(100) Nb2V2CN3 surface (Imm2, No. 44), 5.7 Å film
functional: DFT (PBEsol)
work function: 4.1 eV

NbWSi4 (Cmmm), (010) surface, 4.0 Å film
functional: r2SCAN+rVV10
work function: 4.5 eV